First-principles data

Calculations on LiCaBr5 (Pnma) with r2SCAN yield a magnetic moment of 0.00 μ_B/atom.
Calculations on CsInSb4 (Pnma) (temperature: 300, bands: hse06, carriers: electrons, doping: 19) with strained cells' stresses (r2SCAN) yield a longitudinal modulus CL as entered in AMSET of 39 GPa.
Calculations on SnSi₅ (P3̄m1) with r2SCAN yield a magnetic moment of 0.00 μ_B/atom.
Calculations on MgCd₂ZnSb₄ (Pc) with r2SCAN yield a magnetic moment of 0.00 μ_B/atom.